Computed values

formula & case & functional & remark & result \\
\hline
O vacancy near the interface of SiO2 on Si-strained Si0.5Ge0.5(001) & 0.1 Å into the amorphous SiO2 from interface 1, total charge +1, reaction: among the atoms of Si-H-Si, a step that breaks Si-H and forms Si-Si and O-H & r2SCAN + harmonic transition-state theory & one path at one site in one model; a more direct path may be much lower; more than one step, with one saddle converged; only H's modes are counted; no tunnelling; not checked against measurements & kinetic isotope effect on the forward rate, hydrogen over deuterium (at 125 °C) 2.4; kinetic isotope effect on the forward rate, hydrogen over deuterium (at 400 °C) 1.8; kinetic isotope effect on the reverse rate, hydrogen over deuterium (at 125 °C) 4.9; kinetic isotope effect on the reverse rate, hydrogen over deuterium (at 400 °C) 2.6 \\
a-InGaZnO (In:Ga:Zn = 1:3:2) & Ga atom (with a share of the trapped electrons; neighbours O at 1.84, 1.90 and 2.18 Å; H at 1.84 Å; nearest metal Ga at 2.38 Å; 1.49 Å from the defect) at an O vacancy holding one H (charge -1; as H on metal; the missing O was bonded to 2 Ga and 1 Zn; nearest metals Ga at 1.5 Å, Ga at 1.7 Å, Zn at 2.3 Å, Ga at 3.2 Å and Ga at 3.3 Å) & HSE06 on r2SCAN geometries & such values missed their lab check; a learned potential made the glass; metals trap two of the electrons, and in HSE06 such forms are almost never as stable as charge +1; the sign means little, as η is near 1 & quadrupole coupling C_Q of ⁷¹Ga -22.2 MHz; field-gradient asymmetry η 0.95 \\
H-covered Si0.5Ge0.5(100) surface (2×1, 1 H on each dimer atom) & etch step (*Si)SiH3 → *SiH + SiH2(g) (SiH2 leaving; once the site has reacted with 2 H2), at the Si that starts bonded to H at 1.48, H at 1.48, H at 1.49 and Si at 2.35 Å, whose 1.48 Å bond breaks, whose 2.35 Å bond breaks, 1.22 nm² cell & r2SCAN+rVV10 & this method missed its lab check on desorption; may include the relief of strain in an etched pit; one random arrangement of the alloy & reaction energy (to the separated products) 2.77 eV \\
α-cristobalite SiO2(101) surface with 4.9 single silanol groups per nm² & band of the O-H stretch of weakly hydrogen-bonded OH bonded to Si (the lower in wavenumber of 2 such; one mode per cell) at the reacting site before the step Ga-O-H* + HfCl4 → Ga-O-HfCl3* + HCl (earlier: GaMe3 binds at O-H and loses Me as CH4, then H2O replaces the grafted group's Me with OH, releasing CH4 (twice)), 1.6 nm² cell & r2SCAN+rVV10 & - & mean length of the stretching bonds 0.967 Å; Cartesian force constant between the bond's two atoms (along the bond) 47.8 eV/Å²; hydrogen-bond length from H to O 2.40 Å \\